{"formula": "trigonal TlSbTeO6", "sg": "P312, No. 149", "case": "-2% isotropic strain within the (0001) plane", "xc": "GGA-PBEsol", "volume per atom [Å^3/atom]": 16}
{"formula": "monoclinic Sr2La2Ag2Se3S3", "sg": "Cm, No. 8", "xc": "DD-RSH-CAM+SOC", "theoretical E_gap [eV]": 2.4}
{"formula": "ZnGa2S2Te2", "sg": "C2", "xc": "HISS", "lowest optical phonon frequency at Γ (imaginary shown as negative) [1/cm]": 71.10}
{"formula": "orthorhombic Mg3SSe2", "sg": "Immm, No. 71", "case": "at 5 gigapascals", "xc": "GGA-PBEsol", "theoretical smallest valence-to-conduction band gap at the same k-point [eV]": 2.086}
{"formula": "KCdBiCl6", "sg": "P312", "xc": "HSE", "lowest optical phonon frequency at Γ (imaginary shown as negative) [1/cm]": 40.11}
{"formula": "rhombohedral Ca3Al2Te6", "sg": "R3, No. 146", "xc": "GGA-PBEsol", "remark": "doubtful", "static dielectric constant κ": 12}
{"formula": "tetragonal Ga3BN2P2", "sg": "P-4m2, No. 115", "case": "in the Al3BN2P2 lattice", "xc": "r²SCAN", "mean nearest-neighbour (NN) spacing [Å]": 1.966, "mean first-shell distance at the Ga site [Å]": 1.960}
{"formula": "hexagonal Ga3BN4", "sg": "P63mc, No. 186", "xc": "HSE", "theoretical E_gap [eV]": 3.8}
{"formula": "rhombohedral ScNiF6", "sg": "R-3, No. 148", "xc": "GGA-PBEsol", "remark": "doubtful", "volume per atom [Å^3/atom]": 13}
{"formula": "monoclinic Cu2CdSiSSe3", "sg": "Cm, No. 8", "xc": "GGA-PBEsol", "ΔEf [eV per atom]": -0.4}
{"formula": "PbSi6C2Ge5", "sg": "R3m", "xc": "MACE-MPA-0 (machine-learned potential)", "volume per atom [Å^3/atom]": 20}
{"formula": "rhombohedral Ba2CaV2O8", "sg": "R-3m, No. 166", "xc": "r²SCAN", "electron effective mass [m0]": 1.98}
{"formula": "orthorhombic BaScLiSSe2", "sg": "Cmcm, No. 63", "case": "+2% isotropic strain within the (100) plane", "xc": "r2SCAN+D3(BJ)-ATM", "strain energy [meV atom⁻¹]": 6.304, "half-trace of the in-plane stress tensor (compression negative) [GPa]": 2.122}
{"formula": "monoclinic MgBe3H4F4", "sg": "C2, No. 5", "xc": "r2SCAN+D3(BJ)-ATM", "remark": "doubtful: it includes the strain energy of another functional's geometry", "E_mix (ref. BeHF and MgHF, both I212121) [meV atom⁻¹]": -2.315}
{"formula": "cubic RhPTe", "sg": "P213, No. 198", "xc": "PET-OMAD-S (machine-learned potential)", "bulk modulus K [GPa]": 139}
{"formula": "cubic CuBC4N4", "sg": "P-43m, No. 215", "case": "(111)-plane biaxial strain: +2.4%, cell clamped out of plane", "xc": "r²SCAN", "theoretical E_gap [eV]": 3.3}